beta-Si3N4 (0001) surface, 6.0 NH2/nm² + 6.0 NH/nm², reaction N-H* + MnCp2 → N-Mn(C5H5)* + CpH (first ligand exchange), surface supercell of 1.50 nm² by r2SCAN+rVV10 => length of the new Mn-N bond in the product 1.90 Å